Simulation summary

PET-MAD-S 1.6 (machine-learned potential) run on InAl4BAs6 [P3m1] (remark: without LO-TO splitting) finished: highest-frequency Γ mode without LO–TO splitting = 624 cm⁻¹
DFT (PBEsol) run on MnFePd3Ni3 [C2/m] (remark: without LO-TO splitting) finished: highest-frequency Γ mode without LO–TO splitting = 290 cm⁻¹